Computed values

Compound  Space group  System  Method  Remark  Result
ScCu₂  I4/mmm, no. 139  r²SCAN geometry  PBEsol + Boltzmann transport with a constant relaxation time  the same calculation in r2SCAN missed its lab check on Hall coefficients for a constant mean free path  ordinary low-field Hall coefficient R_H for B ∥ a at 295 K (negative for electrons) -2.48 ×10⁻¹⁰ m³/C; ordinary weak-field Hall coefficient at 295 K with the field along the c axis (negative for electron-like carriers) 1.22 ×10⁻¹⁰ m³/C; orientationally averaged weak-field ordinary Hall coefficient at 295 K -1.25 ×10⁻¹⁰ m³/C
α-AlF₃(01-12) with one extra AlF₃ formula unit  -  reaction Al(NMe3)* + 3 F* → AlF3(NMe3)(g) at the added Al atom (originally bonded to 5 F), 1.92 nm² surface cell  rev-vdW-DF2//r2SCAN+rVV10  not checked against measurements; a state may be metastable  ΔE_des of the etch product 2.19 eV
gaseous CoMe2  -  name: dimethylcobalt  PBE0-D3(BJ)//ωB97X-D3(BJ)  -  doublet–quartet electronic energy gap (E_D − E_Q) 0.62 eV
clean Si0.25Ge0.75(001)-2×1  -  band of the bend of SiH bonded to two Cl and Si (the lower in wavenumber of 2 such; one mode per cell) at the reacting site after the step SiH2Cl2(g) → SiHCl2* + H* (at the two atoms of one dimer (bare Si and bare Si)), 2.5 nm² cell  rev-vdW-DF2  not checked against measurements; the product may have lower forms  surface-normal component of the infrared intensity per cell 68 km/mol
HfSiO4  I41/amd  Sb on Hf's site, with the pure elements as reservoirs  DFT-HSE06  a hybrid suits this metal reservoir poorly; not checked against measurements  formation energy (E_F = E_g/2) 8.70 eV; thermodynamically stable charge state at E_F = E_VBM + E_g/2 -1 e; formation energy (charge +1, Fermi level at VBM) 5.88 eV; formation energy (charge -1, Fermi level at VBM) 12.31 eV
amorphous multicomponent oxide with In, Ga and Zn cations in a mole ratio of 1:3:6  -  O atom (bonded to 1 In and 2 Zn at 1.87 to 2.11 Å), non-defective cell, melt-quench realization 2  LAK on r2SCAN geometries  such values missed their lab check; a learned potential made the glass  ¹⁷O QCC (C_Q) 3.67 MHz
vitreous AlN  -  one He atom, at the diffusion-path bottleneck for a single cell, surrounding ring of 4 Al and 4 N, nearest atom of the undisturbed glass 1.82 Å from the centre, closest gas–glass pair He–Al at 1.96 Å  r2SCAN+rVV10  not checked against measurements; a learned potential made the glass  permeation barrier (highest point on the lowest-barrier path through the glass, relative to the free gas) 2.44 eV; E_TS − E_min for diffusion (TS: highest point of the easiest path through the glass, min: lowest-energy site) 1.78 eV; ZPE correction to the activation energy of permeation 0.09 eV
alpha-quartz SiO₂  P3₂21, no. 154  C_Si-Ge_Si associate, charge +1, spin 1/2, about C1 symmetry, nucleus: Si with 4 O at 1.61 to 1.62 Å, 4.17 Å from the atom with the most spin  DFT-HSE06  the isotropic part lacks core polarization  ²⁹Si principal hyperfine coupling constant (smallest in magnitude) 0.73 MHz; ²⁹Si principal hyperfine coupling constant (intermediate in magnitude) 1.24 MHz; ²⁹Si A-tensor eigenvalue of greatest magnitude 1.27 MHz
SiH3CH3 adsorbed on Mo(110)  -  -  rev-vdW-DF2  this method missed its lab check; some starts fell apart, so it may be short-lived  adsorption energy, with more negative values meaning stronger binding -2.03 eV; ΔE_f (vs. CH₄(g), SiH₄(g), H₂(g)) -1.78 eV
CuAl2  I4/mcm  neutral Al vacancy  DFT-r2SCAN  not checked against measurements  formation energy referenced to bulk Al 1.32 eV
Si(110), with one H on each top Si atom, after adsorbing 6.4 H per nm²  -  1.25 nm² cell  r2SCAN+rVV10  a rebuilt layer, which a real surface needn't reach  ⟨q_Bader⟩ before modification, lifted surface Si bonded to 3 added H 0.67 e; mean Bader charge of lifted surface Si bonded to 3 H from the added atoms, after modification 2.07 e; Si–Si distance prior to modification, averaged over the intact back bonds of a lifted surface Si that ends up bound to 3 added H 2.344 Å; mean Si–Si back-bond length after modification (intact bonds, lifted surface Si bound to 3 added H) 2.344 Å
amorphous InGaZnO4 (cooled at 270 K/ps)  -  Ga atom (neighbours O at 1.81, 1.85 and 1.99 Å; H at 1.55 Å; nearest metal Zn at 2.70 Å; 1.55 Å from the defect) at interstitial H (charge -1; as H on metal; nearest metals Ga at 1.6 Å, Zn at 3.0 Å, In at 3.0 Å, Zn at 3.1 Å and Ga at 3.2 Å)  HSE06 ΔSCF on r2SCAN geometries  not checked against measurements; a learned potential made the glass; usually not the lowest form at this charge; includes a lasting rearrangement of the glass; without the cell's charged background, about 0.2 eV higher per unit of positive charge  gallium 2p core-level binding energy minus its mean value in the film without defects -0.26 eV